{"formula": "V₄MoC₄ (vanadium molybdenum carbide)", "sg": "I4/m", "xc": "PET-OMAD-S (machine-learned potential)", "remark": "without LO-TO splitting", "highest optical phonon frequency at Γ [1/cm]": 734}
{"formula": "Zr2PtSi2", "sg": "Immm", "xc": "GGA-PBEsol", "remark": "without LO-TO splitting", "highest optical phonon frequency at Γ [1/cm]": 462}